AlN with dual cation substitution by Ca (8.33%) and Ti (8.33%) in the layered-hexagonal (h-BN-type) phase, layers held planar, clamped to the wurtzite phase's (0001) plane at +1% biaxial strain, one quasi-random Al40Ca4Ti4N48 cell by r2SCAN+rVV10 -> Bader charge of Al (average) 2.52 e, Bader charge of Ca (average) 1.35 e, Bader charge of Ti (average) 2.06 e, Bader charge of N (average) -2.38 e